{"formula": "tetragonal K₂Cd(N₃)₄", "sg": "I4̄, tetragonal", "xc": "DFT-r2SCAN", "volume per atom [Å³ per atom]": 17.2}